BaSrBr2I2 [Imma] by B3LYP (remark: doubtful: it includes the strain energy of another functional's geometry) => energy of mixing from BaBrI and SrBrI in the P4/nmm structure 4.693 meV/atom
BaSr3Br4I4 [I4mm] by r2SCAN (remark: doubtful: the cell and its end members may not have kept one structure) => energy of mixing from BaBrI and SrBrI in the P4/nmm structure 4.234 meV/atom
Ba3SrBr4I4 [I4mm] by HSE06 (remark: doubtful: it includes the strain energy of another functional's geometry) => energy of mixing from BaBrI and SrBrI in the P4/nmm structure 3.237 meV/atom